| Formula | Space group | System | Method | Remark | E_f [eV] |
|---|---|---|---|---|---|
| Ge6Si | No. 12 | neutral Ge vacancy (V_Ge) (site 2 of 6), 42-atom cell, Si-rich | PBE | doubtful | 2.32 |